Within ωB97M-V/SMD//B3LYP-D4, Si–Ge bond oxidation in Si(GeH3)(OH)2-GeH3 (SiGe cluster model) by aqueous H2SO5 (stepwise oxidation mechanism, with 3 additional explicit waters, etchant as a preformed complex at 1 M) (remark: this method missed its lab check; the change with temperature is unreliable; ωB97M-V's barriers for Ge and SiGe are far above those from measured etch rates) is found to have a ΔG‡(80 °C, largest rise from reactants or any earlier minimum) of 89.4 kJ/mol, a base-10 logarithm of the per-bond Eyring rate in s⁻¹ at 80 °C and a pre-associated etchant concentration of 1 mol L⁻¹ of -0.4, a ΔG‡(130 °C, largest rise from reactants or any earlier minimum) of 99.0 kJ/mol and a base-10 logarithm of the per-bond Eyring rate in s⁻¹ at 130 °C and a pre-associated etchant concentration of 1 mol L⁻¹ of 0.1. Within r²SCAN, one impact of a neutral 25 eV Kr atom on clean m-HfO2(-111) (θ = 0°, aim point 0.1 Å from the topmost Hf atom, impact parameters 1.69 Å to O at the top and 0.10 Å to Hf at 0.9 Å below the top, T = 0 K, at peak force on the projectile) (remark: not checked against measurements; one trajectory, not a mean) is found to have a potential energy relative to the slab at rest and the projectile at infinity of 18.14 eV. Within PBEsol on r2SCAN geometries, a Cu_N center in tantalum nitride (P-62m) (remark: not checked against measurements; may not be converged with the cell's size) is found to have a solution energy of Cu relative to bulk Cu and N2 of 7.32 eV. The reaction Sn* + 4 F* + 2 CO(g) → Sn vacancy + SnF4(CO)2(g) at a top Sn atom (originally bonded to 5 O and 1 F) on fluorinated rutile SnO2(110) surface with F coverage of 9.3 nm⁻² (1.29 nm² slab cell) was studied in ωB97M-V//r2SCAN+rVV10 (remark: not checked against measurements; sensitive to the slab's thickness), where its overall reaction energy, normalised to the number of atoms removed equals 5.52 eV.